Within DFT-r2SCAN, BiWSbO6 (C2) is found to have a field gradient Vzz (Bi) of -46.9 ×10²¹ V/m², a field gradient's asymmetry (Bi) of 0.16, a quadrupole coupling size (Bi) of 479 MHz, a highest NQR line (Bi) of 79.6 MHz, a field gradient Vzz (Sb) of -41.6 ×10²¹ V/m² and a field gradient's asymmetry (Sb) of 0.35.
Within DFT-r2SCAN, FrH$_2$AsO$_4$ (Fdd2) is found to have a field gradient Vzz (As) of -9.72 ×10²¹ V/m², a field gradient's asymmetry (As) of 0.58, a quadrupole coupling size (As) of 73.1 MHz and a highest NQR line (As) of 38.5 MHz.
BaLaAgTe$_3$ (Cmcm) was studied in r2SCAN+rVV10, where its field gradient Vzz (Ag) equals -1.80 ×10²¹ V/m², its field gradient's asymmetry (Ag) equals 0.84, its field gradient Vzz (Ba) equals -3.60 ×10²¹ V/m², its field gradient's asymmetry (Ba) equals 0.07, its quadrupole coupling size (Ba) equals 20.6 MHz and its highest NQR line (Ba) equals 10.3 MHz.
Within DFT-r2SCAN, Mg$_3$Pd$_{12}$Te (P4/mmm) is found to have a field gradient Vzz (Te) of 8.31 ×10²¹ V/m² and a field gradient's asymmetry (Te) of 0.00.
CaAg$_{10}$Zn$_2$ (Fmmm) was studied in DFT-r2SCAN, where its field gradient Vzz (Zn) equals -3.00 ×10²¹ V/m², its field gradient's asymmetry (Zn) equals 0.82, its quadrupole coupling size (Zn) equals 8.86 MHz and its highest NQR line (Zn) equals 2.41 MHz.
Within r2SCAN+U, ZnMnF$_6$ (P$\bar{3}$1c) is found to have a field gradient Vzz (Zn) of -1.39 ×10²¹ V/m², a field gradient's asymmetry (Zn) of 0.00, a quadrupole coupling size (Zn) of 4.11 MHz, a highest NQR line (Zn) of 1.23 MHz, a field gradient Vzz (Mn) of -0.24 ×10²¹ V/m² and a field gradient's asymmetry (Mn) of 0.00.
Within r2SCAN+U+rVV10, Tl$_2$MnSnCl$_6$ (R$\bar{3}$) is found to have a field gradient Vzz (Sn) of 2.57 ×10²¹ V/m², a field gradient's asymmetry (Sn) of 0.06, a field gradient Vzz (Cl) of 7.90 ×10²¹ V/m², a field gradient's asymmetry (Cl) of 0.05, a quadrupole coupling size (Cl) of 15.6 MHz and a highest NQR line (Cl) of 7.81 MHz.
ordered RhIn$_{0.8}$Ga$_{0.2}$ (P4/mmm) was studied in DFT-r2SCAN, where its field gradient Vzz (Ga) equals -0.88 ×10²¹ V/m², its field gradient's asymmetry (Ga) equals 0.00, its quadrupole coupling size (Ga) equals 3.63 MHz and its highest NQR line (Ga) equals 1.82 MHz.
Within DFT-r2SCAN, MnRh$_6$SiAs$_3$ (P$\bar{6}$m2) is found to have a field gradient Vzz (As) of -7.90 ×10²¹ V/m², a field gradient's asymmetry (As) of 0.90, a quadrupole coupling size (As) of 59.4 MHz and a highest NQR line (As) of 33.4 MHz.
Within DFT-r2SCAN, HoZnIn (P6$_3$/mmc) is found to have a field gradient Vzz (Zn) of 5.33 ×10²¹ V/m², a field gradient's asymmetry (Zn) of 0.00, a quadrupole coupling size (Zn) of 15.7 MHz, a highest NQR line (Zn) of 4.71 MHz, a field gradient Vzz (In) of 8.21 ×10²¹ V/m² and a field gradient's asymmetry (In) of 0.00.
LaMg$_9$Ag$_2$ (I4$_1$/amd) was studied in DFT-r2SCAN, where its field gradient Vzz (La) equals -1.75 ×10²¹ V/m², its field gradient's asymmetry (La) equals 0.00, its quadrupole coupling size (La) equals 8.72 MHz, its highest NQR line (La) equals 1.87 MHz, its field gradient Vzz (Ag) equals 2.32 ×10²¹ V/m² and its field gradient's asymmetry (Ag) equals 0.07.
Sc$_3$MgZn$_8$ (P3m1) was studied in DFT-r2SCAN, where its field gradient Vzz (Mg) equals -0.23 ×10²¹ V/m², its field gradient's asymmetry (Mg) equals 0.00, its quadrupole coupling size (Mg) equals 1.12 MHz and its highest NQR line (Mg) equals 0.336 MHz.
Ba$_4$InIrO$_8$ (Cmmm) was studied in DFT-r2SCAN, where its field gradient Vzz (In) equals -17.3 ×10²¹ V/m², its field gradient's asymmetry (In) equals 0.03, its quadrupole coupling size (In) equals 322 MHz and its highest NQR line (In) equals 53.7 MHz.
La3Mg2RuO9 (P21/c) was studied in DFT-r2SCAN, where its field gradient Vzz (Ru) equals 0.45 ×10²¹ V/m², its field gradient's asymmetry (Ru) equals 0.72, its quadrupole coupling size (Ru) equals 5.06 MHz and its highest NQR line (Ru) equals 1.40 MHz.
Within DFT-r2SCAN, CsGdO$_2$ (P6$_3$/mmc) is found to have a field gradient Vzz (Cs) of -23.6 ×10²¹ V/m², a field gradient's asymmetry (Cs) of 0.00, a quadrupole coupling size (Cs) of 1.96 MHz, a highest NQR line (Cs) of 0.420 MHz, a field gradient Vzz (Gd) of 21.1 ×10²¹ V/m² and a field gradient's asymmetry (Gd) of 0.00.
Within DFT-r2SCAN, RhCuAl$_2$ (P4/mmm) is found to have a field gradient Vzz (Al) of -1.48 ×10²¹ V/m², a field gradient's asymmetry (Al) of 0.69, a quadrupole coupling size (Al) of 5.25 MHz and a highest NQR line (Al) of 1.46 MHz.
La$_3$Ga$_2$Si$_3$ (Cmcm) was studied in DFT-r2SCAN, where its field gradient Vzz (Ga) equals -5.01 ×10²¹ V/m², its field gradient's asymmetry (Ga) equals 0.01, its quadrupole coupling size (Ga) equals 20.7 MHz and its highest NQR line (Ga) equals 10.4 MHz.
NaIn2AlCl6 (P-3m1) was studied in r2SCAN+rVV10, where its field gradient Vzz (Na) equals -0.51 ×10²¹ V/m², its field gradient's asymmetry (Na) equals 0.00, its quadrupole coupling size (Na) equals 1.29 MHz, its highest NQR line (Na) equals 0.646 MHz, its field gradient Vzz (In) equals -1.26 ×10²¹ V/m² and its field gradient's asymmetry (In) equals 0.00.
YCoF7 (P21/c) was studied in r2SCAN+U, where its field gradient Vzz (Y) equals -6.28 ×10²¹ V/m², its field gradient's asymmetry (Y) equals 0.38, its field gradient Vzz (Co) equals 13.1 ×10²¹ V/m², its field gradient's asymmetry (Co) equals 0.59, its quadrupole coupling size (Co) equals 133 MHz and its highest NQR line (Co) equals 27.4 MHz.
Sc$_4$Rh$_2$CuZn (R$\bar{3}$m) was studied in DFT-r2SCAN, where its field gradient Vzz (Zn) equals -0.18 ×10²¹ V/m², its field gradient's asymmetry (Zn) equals 0.00, its quadrupole coupling size (Zn) equals 0.534 MHz and its highest NQR line (Zn) equals 0.160 MHz.
Ba$_3$Rh$_2$WO$_9$ (P6$_3$/mmc) was studied in DFT-r2SCAN, where its field gradient Vzz (Rh) equals 1.09 ×10²¹ V/m², its field gradient's asymmetry (Rh) equals 0.00, its field gradient Vzz (W) equals 3.82 ×10²¹ V/m² and its field gradient's asymmetry (W) equals 0.00.
potassium iodoplatinate (P4/mnc) was studied in r2SCAN+rVV10, where its field gradient Vzz (K) equals 0.94 ×10²¹ V/m², its field gradient's asymmetry (K) equals 0.19, its quadrupole coupling size (K) equals 1.37 MHz and its highest NQR line (K) equals 0.688 MHz.
Within DFT-r2SCAN, KNa$_4$Ag$_3$F$_{12}$ (Im$\bar{3}$) is found to have a field gradient Vzz (K) of 0.00 ×10²¹ V/m², a field gradient Vzz (Na) of 0.36 ×10²¹ V/m², a field gradient's asymmetry (Na) of 0.00, a quadrupole coupling size (Na) of 0.906 MHz, a highest NQR line (Na) of 0.453 MHz and a field gradient Vzz (Ag) of -9.40 ×10²¹ V/m².
Sc2Ir5Sn (Pbam) was studied in DFT-r2SCAN, where its field gradient Vzz (Sc) equals -1.05 ×10²¹ V/m², its field gradient's asymmetry (Sc) equals 0.11, its quadrupole coupling size (Sc) equals 5.57 MHz, its highest NQR line (Sc) equals 1.19 MHz, its field gradient Vzz (Sn) equals -6.76 ×10²¹ V/m² and its field gradient's asymmetry (Sn) equals 0.23.
ilmenite-type TiSnO$_3$ was studied in r2SCAN+rVV10, where its field gradient Vzz (O) equals 5.05 ×10²¹ V/m², its field gradient's asymmetry (O) equals 0.30, its quadrupole coupling size (O) equals 3.13 MHz and its highest NQR line (O) equals 0.922 MHz.
In$_2$Ga$_2$Sn (P4/mbm) was studied in DFT-r2SCAN, where its field gradient Vzz (In) equals 5.68 ×10²¹ V/m², its field gradient's asymmetry (In) equals 0.40, its quadrupole coupling size (In) equals 106 MHz, its highest NQR line (In) equals 17.4 MHz, its field gradient Vzz (Ga) equals -3.33 ×10²¹ V/m² and its field gradient's asymmetry (Ga) equals 0.27.
Within DFT-r2SCAN, Ti2Fe2Ru2GaAl (P-4m2) is found to have a field gradient Vzz (Ga) of 0.90 ×10²¹ V/m², a field gradient's asymmetry (Ga) of 0.00, a quadrupole coupling size (Ga) of 3.72 MHz, a highest NQR line (Ga) of 1.86 MHz, a field gradient Vzz (Al) of -0.17 ×10²¹ V/m² and a field gradient's asymmetry (Al) of 0.98.
Within r2SCAN+U, PbMn$_3$(PO$_4$)$_3$ (Imma) is found to have a field gradient Vzz (Pb) of 4.42 ×10²¹ V/m² and a field gradient's asymmetry (Pb) of 0.13.
ordered Sr$_{0.5}$Ca$_{0.5}$PtSn$_2$ (Amm2) was studied in DFT-r2SCAN, where its field gradient Vzz (Sr) equals -5.16 ×10²¹ V/m², its field gradient's asymmetry (Sr) equals 0.91, its quadrupole coupling size (Sr) equals 38.0 MHz, its highest NQR line (Sr) equals 5.89 MHz, its field gradient Vzz (Ca) equals -2.01 ×10²¹ V/m² and its field gradient's asymmetry (Ca) equals 0.78.
Within DFT-r2SCAN, NiHg$_4$ (Im$\bar{3}$m) is found to have a field gradient Vzz (Ni) of 0.00 ×10²¹ V/m².
Within r2SCAN+rVV10, RaCdOSe (P6$_3$mc) is found to have a field gradient Vzz (Ra) of 28.8 ×10²¹ V/m², a field gradient's asymmetry (Ra) of 0.00, a field gradient Vzz (Cd) of -10.4 ×10²¹ V/m², a field gradient's asymmetry (Cd) of 0.00, a field gradient Vzz (O) of 6.99 ×10²¹ V/m² and a field gradient's asymmetry (O) of 0.00.
RbSrRhF$_6$ (Imma) was studied in DFT-r2SCAN, where its field gradient Vzz (Rb) equals 3.63 ×10²¹ V/m², its field gradient's asymmetry (Rb) equals 0.17, its quadrupole coupling size (Rb) equals 11.7 MHz, its highest NQR line (Rb) equals 5.89 MHz, its field gradient Vzz (Sr) equals 8.03 ×10²¹ V/m² and its field gradient's asymmetry (Sr) equals 0.76.